| Formula | Symmetry | Theory | Remark | Result |
|---|---|---|---|---|
| OsKCs2O6 | Cmcm | r2SCAN | the magnetic order is undecided | net magnetization 0.10 μB/atom |
| AuCeCsSe3 | Cmcm | r2SCAN+rVV10 | - | E_form -1.42 eV atom⁻¹ |